[HISS] C interstitial near the nitrided SiO2/4H-SiC interface on the polar faces, 0.6 Å into the amorphous SiO2 from interface 2, the C face, (000-1), of 4H-SiC against nitrided SiO2, bonded to 1 C + 3 Si at charge +2, bonded to 1 C + 2 Si at charge -4 (remark: one site in one model; shallow levels aren't counted; includes a wider rearrangement of the stack; the defect moves or rebonds away from this site; its depth differs with its charge): thermodynamically stable charge state with EF at the 4H-SiC valence band maximum = 2 e, stable charge state for EF at the 4H-SiC conduction band minimum = -1 e